Computed values

Ti-Pt compound Ti2Pt in I4/mmm, tetragonal
functional: r2SCAN
E_f: -0.77 eV atom⁻¹

WC-type MoN in P-6m2, hexagonal
functional: vdW-DF2
lowest optical phonon frequency at Γ (imaginary shown as negative): 417.5 1/cm

KICl2 in R-3m, rhombohedral
functional: LDA
electron effective mass m*: 0.81 m_e

TaInS2 in P-6m2, +2.4% uniaxial strain along [0001], other dimensions held
functional: HSEsol
theoretical electronic band gap: 0.00 eV

NaGaO2 (sodium gallium oxide) in I-42d, tetragonal
functional: HSE06
theoretical electronic band gap: 4.49 eV

CuAl2Se3I in Cm
functional: r2SCAN
mean atomic volume: 25.4 Å3/atom

BaGeO3 in R-3, rhombohedral, under biaxial strain of +1% in the (11-20) plane, other dimensions fixed
functional: r2SCAN
remark: without LO-TO splitting
highest phonon wavenumber at q = 0 (without LO–TO splitting): 686 1/cm

HfNbWAl9 in Fmm2
functional: PET-OMAD-S (machine-learned potential)
Hill-averaged shear modulus GH: 74.74 GPa
polycrystalline Young's modulus (Hill): 185.8 GPa
Poisson's ratio (Voigt–Reuss–Hill average): 0.243
polycrystalline longitudinal sound velocity: 5.982 km s⁻¹
speed of sound (shear waves, polycrystal): 3.485 km s⁻¹
θD from elastic constants: 459.7 K